Calculated properties

amorphous SiO2 with 4.1 OH per nm², reaction [C11H19O2]* + Ru(tmm)(CO)3 → [C11H19O2]Ru(tmm)(CO)2* + CO (Ru(tmm)(CO)3 = tricarbonyl(trimethylenemethane)ruthenium) at a full inhibitor layer of 2,2,6,6-tetramethyl-3,5-heptanedione (enol) (bound by Hthd + OH* → C11H19O2* + H2O; 1.4 per nm²), less one molecule per cell,, 1.45 nm² cell, gas at 10 Pa by transition-state theory on ωB97M-V//r2SCAN+rVV10 (remark: not checked against measurements; from a constrained structure, not a true saddle; one patch of a glass that a learned potential made; the final products' energy is unknown; the slab has a lower form; with estimated vibrations) => log10 of the net rate per site in s⁻¹, ignoring competing reactions (150 °C) -42.0, log10 of the net rate per site in s⁻¹, ignoring competing reactions (250 °C) -34.3, log10 of the net rate per site in s⁻¹, ignoring competing reactions (350 °C) -29.0
amorphous Si₃N₄ with 4.3×10¹⁴ cm⁻² NH₂ and 4.3×10¹⁴ cm⁻² NH, reaction [C2F3O2]* + HfCp(NMe2)3 → NMe2* + [C2F3O2]Hf(C5H5)(NMe2)2 (HfCp(NMe2)3 = (cyclopentadienyl)tris(dimethylamido)hafnium) at a full inhibitor layer of CF3COOH (bound by CF3COOH + NH2* → C2O2F3* + NH3; 3.4 per nm²), 1.16 nm² supercell, gas pressure 10 Pa by transition-state theory on optB88-vdW//r2SCAN+rVV10 (remark: not checked against measurements; a higher saddle may lie on the way; its edge-sharing tetrahedra may be unusually reactive; one patch of a glass that a learned potential made; the slab has a lower form; with estimated vibrations) => log10 of the net rate per site in s⁻¹, ignoring competing reactions (150 °C) -28.0, log10 of the net rate per site in s⁻¹, ignoring competing reactions (250 °C) -23.5, log10 of the net rate per site in s⁻¹, ignoring competing reactions (350 °C) -20.4
clean ruthenium (0001) surface, reaction [C2H3O2]* + Hf(MeCp)2Me(OMe) → Me* + [C2H3O2]Hf(MeCp)2(OMe)* (Hf(MeCp)2Me(OMe) = methoxo(methyl)bis(methylcyclopentadienyl)hafnium) at a full inhibitor layer of acetic acid (bound by AcOH → C2H3O2* + ½ H2; 7.6 per nm²), 1.57 nm² supercell, gas pressure 10 Pa by transition-state theory on rev-vdW-DF2//r2SCAN+rVV10 (remark: not checked against measurements; from a constrained structure, not a true saddle; the final products' energy is unknown; with estimated vibrations) => log10 of the net rate per site in s⁻¹, ignoring competing reactions (150 °C) -53.0, log10 of the net rate per site in s⁻¹, ignoring competing reactions (250 °C) -43.7, log10 of the net rate per site in s⁻¹, ignoring competing reactions (350 °C) -37.4
pristine (100) surface of TiN, reaction [CH3S]* + Ru(tmm)(CO)3 → [CH3S]Ru(tmm)(CO)2* + CO (Ru(tmm)(CO)3 = tricarbonyl(trimethylenemethane)ruthenium) at a full inhibitor layer of methanethiol (bound by MeSH → CH3S* + ½ H2; 6.2 per nm²), 1.78 nm² supercell, gas pressure 10 Pa by transition-state theory on optB88-vdW//r2SCAN+rVV10 (remark: not checked against measurements; an unconfirmed saddle; its electronic state is in doubt; with estimated vibrations) => log10 of the net rate per site in s⁻¹, ignoring competing reactions (150 °C) -17.6, log10 of the net rate per site in s⁻¹, ignoring competing reactions (250 °C) -14.7, log10 of the net rate per site in s⁻¹, ignoring competing reactions (350 °C) -12.7
amorphous Al₂O₃ with 7.2 OH/nm², reaction O-H* + MoOF4 → O-MoOF3* + HF at a full inhibitor layer of (dimethylamino)trimethylsilane (bound by SiMe3(NMe2) + H* → SiC3H9* + C2H7N; 2.7 per nm²), 1.11 nm² supercell, gas pressure 10 Pa by transition-state theory on r2SCAN+rVV10 (remark: not checked against measurements; one patch of a glass that a learned potential made; the slab has a lower form; with estimated vibrations) => log10 of the net rate per site in s⁻¹, ignoring competing reactions (250 °C) -2.9, log10 of the net rate per site in s⁻¹, ignoring competing reactions (400 °C) -2.3, log10 of the net rate per site in s⁻¹, ignoring competing reactions (550 °C) -1.8
bare W(110), reaction [CHO2]* + Hf(NMe2)4 → NMe2* + [CHO2]Hf(NMe2)3* (Hf(NMe2)4 = tetrakis(dimethylamido)hafnium) at a full inhibitor layer of HCOOH (bound by HCOOH → CHO2* + ½ H2; 7.4 per nm²), 1.48 nm² cell, gas at 10 Pa by transition-state theory on rev-vdW-DF2//r2SCAN+rVV10 (remark: not checked against measurements; from a constrained structure, not a true saddle; the final products' energy is unknown; with estimated vibrations) => log10 of the net rate per site in s⁻¹, ignoring competing reactions (150 °C) -56.6, log10 of the net rate per site in s⁻¹, ignoring competing reactions (250 °C) -47.1, log10 of the net rate per site in s⁻¹, ignoring competing reactions (350 °C) -40.6
bare C54-TiSi2(001), reaction Hf(NMe2)4 → C8H23HfN4* + H* (by C-H scission; Hf(NMe2)4 = tetrakis(dimethylamido)hafnium) at a full inhibitor layer of aniline (bound by aniline → C6H6N* + H*; 4.5 per nm²), less one molecule per cell,, 1.57 nm² cell, gas at 10 Pa by transition-state theory on optB88-vdW//r2SCAN+rVV10 (remark: not checked against measurements; assumes that the H is carried off; other bonds change too; the inhibitors move aside, over an unknown barrier; the slab has a lower form; with estimated vibrations) => log10 of the net rate per site in s⁻¹, ignoring competing reactions (150 °C) -18.8, log10 of the net rate per site in s⁻¹, ignoring competing reactions (250 °C) -16.6, log10 of the net rate per site in s⁻¹, ignoring competing reactions (350 °C) -15.0
amorphous HfO₂ with 6.7 OH/nm², reaction OH* + EtOH → OEt* + H2O (EtOH = ethanol), 1.19 nm² supercell, gas pressure 10 Pa by transition-state theory on HSE06-D3(BJ)//r2SCAN+rVV10 (remark: r2SCAN+rVV10 missed its lab check on sticking probabilities; one patch of a glass that a learned potential made) => log10 of the net rate per site in s⁻¹, ignoring competing reactions (150 °C) 4.5, log10 of the net rate per site in s⁻¹, ignoring competing reactions (250 °C) 4.4, log10 of the net rate per site in s⁻¹, ignoring competing reactions (350 °C) 4.2, log10 of the net rate per site in s⁻¹, ignoring competing reactions (450 °C) 3.8
clean molybdenum (110) surface, reaction Zr(NMe2)4 → C8H23N4Zr* + H* (by C-H scission; Zr(NMe2)4 = tetrakis(dimethylamido)zirconium), 1.12 nm² supercell, gas pressure 10 Pa by transition-state theory on rev-vdW-DF2//r2SCAN+rVV10 (remark: this method missed its lab check on sticking probabilities; crowded by its periodic images; with estimated vibrations) => log10 of the net rate per site in s⁻¹, ignoring competing reactions (150 °C) 4.2, log10 of the net rate per site in s⁻¹, ignoring competing reactions (250 °C) 4.1, log10 of the net rate per site in s⁻¹, ignoring competing reactions (350 °C) 4.1, log10 of the net rate per site in s⁻¹, ignoring competing reactions (450 °C) 4.1